At the r²SCAN level, a helium interstitial (He_i) in Ru2Al3 [I4/mmm, #139] (alternative low-energy configuration, He coordinated to 1 Al and 1 Ru, 1.14 Å from the closest Al site of the defect-free lattice) shows a vibrational energy ħω of He in the fixed host (lowest of three modes) of 47 meV, a vibrational energy ħω of He in the fixed host (middle of three modes) of 47 meV and a vibrational energy ħω of He in the fixed host (highest of three modes) of 97 meV. According to r²SCAN, He trapped at a vacancy of N in ZrN [Fm-3m] (He next to 3 Zr and 3 N) has a vibrational energy ħω of He in the fixed host (lowest of three modes) of 48 meV, a vibrational energy ħω of He in the fixed host (middle of three modes) of 78 meV and a vibrational energy ħω of He in the fixed host (highest of three modes) of 78 meV.